Boltzmann equation in r2SCAN run on Bi2NiZr6 (P-62m, #189), temperature: 300 (remark: without scattering by electrons; metallic, and in good metals electrons carry most of the heat; the lattice part leaves out scattering by electrons, so may be too high) finished: average lattice thermal conductivity at 300 K from the Boltzmann transport equation with r2SCAN = 5.80 W/(m K), 300 K lattice thermal conductivity (LTC) in the lowest-κ direction from r2SCAN Boltzmann transport calculations = 5.22 W/(m K), κL,max/κL,min at 300 K (r2SCAN, BTE) = 1.33
Boltzmann equation in r2SCAN run on Pt8Zr (I4/mmm, #139), temperature: 300 (remark: without scattering by electrons; metallic, and in good metals electrons carry most of the heat; the lattice part leaves out scattering by electrons, so may be too high) finished: average lattice thermal conductivity at 300 K from the Boltzmann transport equation with r2SCAN = 5.30 W/(m K), 300 K lattice thermal conductivity (LTC) in the lowest-κ direction from r2SCAN Boltzmann transport calculations = 4.88 W/(m K), κL,max/κL,min at 300 K (r2SCAN, BTE) = 1.25
Boltzmann equation in r2SCAN run on orthorhombic BaSi2, temperature: 300 finished: average lattice thermal conductivity at 300 K from the Boltzmann transport equation with r2SCAN = 1.44 W/(m K), 300 K lattice thermal conductivity (LTC) in the lowest-κ direction from r2SCAN Boltzmann transport calculations = 1.29 W/(m K), κL,max/κL,min at 300 K (r2SCAN, BTE) = 1.24, ⟨Γ/ω⟩ (phonon BTE, r2SCAN, 300 K) = 2.40 %, off-diagonal share of the lattice thermal conductivity at 300 K from r2SCAN Boltzmann transport = 7.00 % [measured: thermal conductivity 1.55 W/(m K) (293 K)]
Boltzmann equation in r2SCAN run on TlNbTi2 (P4/mmm, #123), temperature: 300 (remark: without scattering by electrons; metallic, and in good metals electrons carry most of the heat; the lattice part leaves out scattering by electrons, so may be too high) finished: average lattice thermal conductivity at 300 K from the Boltzmann transport equation with r2SCAN = 7.92 W/(m K), 300 K lattice thermal conductivity (LTC) in the lowest-κ direction from r2SCAN Boltzmann transport calculations = 4.82 W/(m K), κL,max/κL,min at 300 K (r2SCAN, BTE) = 1.96